## GaAs (gallium arsenide), Hf_Ga, charge 0, spin 1/2, about D2 symmetry, nucleus: As with 3 Ga at 2.45 to 2.46 Å and 1 Hf at 2.58 Å, 2.58 Å from the atom with the most spin, mean of 4 alike
r²SCAN on HSE06 geometries results
remark: another electronic state than HSE06's; the isotropic part lacks core polarization; in a test radical the isotropic part was over 25% off the all-electron value
⁷⁵As isotropic hfcc: -35.0 MHz
axial hyperfine interaction parameter b for ⁷⁵As (where A∥ = a + 2b): 2.27 MHz